compound; symmetry; case; functional; remark; calculated band gap [eV]
Ga2AlB2P5; Cm; -; HSE06; -; 1.47
SnPdS (0 0 1); P213, #198; t_film = 6.1 Å; PBEsol; doubtful: the gap is so narrow that the bands may be crossed or inverted; 0.07
Pt2SnGeSe2; P21; -; r2SCAN0; -; 1.58
In4Al2P3Sb2As; R3; -; HSE06; -; 0.46
NaH (0 0 1); Fm-3m, #225; t_film = 11.9 Å; r2SCAN; -; 3.85
SrAgIn2; R-3m; (11-20) surface, 9.3 Å film; HSE06; -; 0.00
Hf2AsP (10-10); R-3m, #166; t_film = 6.4 Å; LDA; -; 0.00
NbTa2B4; P1, #1; -; r2SCAN+rVV10; -; 0.00
AgAuYMg (1 1 0); F-43m, #216; t_film = 7.3 Å; r2SCAN; -; 0.00
YPtP; P-6m2; (11-20) surface, 6.1 Å film; LDA; -; 0.00
MoZr2Ge2 (1 0 1); P4/mbm, #127; t_film = 9.9 Å; HSE06; -; 0.00
CuNiSr2 (10-10); P63/mmc, #194; t_film = 10.8 Å; PBEsol; -; 0.00
Ru4Mo3W; P-6m2, #187; -; vdW-DF3-opt1; -; 0.00
GaInAg2Sr (0 1 0); Imm2, #44; t_film = 6.7 Å; vdW-DF-C09; -; 0.00
Zn3Mg2STe4 (11-20); R3m, #160; t_film = 6.4 Å; HSE06; -; 2.68
Nb2Ti (1 1 0); I4/mmm, #139; t_film = 11.5 Å; r2SCAN+SOC; -; 0.00
Ga3Pt3Sc (0001); R-3, #148; t_film = 11.7 Å; r2SCAN; -; 0.00
IrPtGe2; P21/m; (001) surface, 6.2 Å film; r2SCAN; -; 0.00
Sb2Se2S; -; two-dimensional crystal; HSE06@PBE; -; 1.36
ZrMo4; I4/m; (100) surface, 10.7 Å film; HSE06; -; 0.00
NiMoB2; P21/m, #11; -; HSE06; -; 0.00
Al2Nb3 (1 0 0); P4/mbm, #127; t_film = 10.4 Å; PBEsol; -; 0.00
Al3PdIr2Zr3 (10-10); P-62m, #189; t_film = 12.3 Å; HSE06; -; 0.00
Cu2ScMg (1 1 0); Fm-3m, #225; t_film = 4.5 Å; HSE06; -; 0.00